Task: estimate the r2SCAN result for a neutral Zr-site vacancy (V_Zr) (site 2 of 2) in hexagonal Zr4C2SbAs (P-6m2, no. 187) (32-atom simulation cell).
Answer: near-Fermi-level density of states (DOS, window half-width ≈ 0.4 eV) 0.415 states/eV per atom